Calculated properties

Within scalar-relativistic r²SCAN, an isolated pair of neutral As and Sn atoms (lowest electronic state found, positive if the Sn end is positive) is found to have a μ at 1.3 Å separation of 0.36 D, a μ at 1.4 Å separation of 0.54 D, a μ at 1.5 Å separation of 0.74 D, a μ at 1.6 Å separation of 0.93 D, a μ at 1.8 Å separation of 1.30 D and a μ at 2 Å separation of 1.63 D.

An In atom (bonded to 6 O at 2.10 to 2.36 Å) in amorphous In-Zn oxide (In:Zn = 1:1) (defect-free, quenched sample 1) was studied in LAK on r²SCAN geometries (remark: such values missed their lab check, which had only other elements; a learned potential made the glass; the sign means little, as η is near 1), where its ¹¹⁵In quadrupolar coupling constant C_Q equals 155 MHz.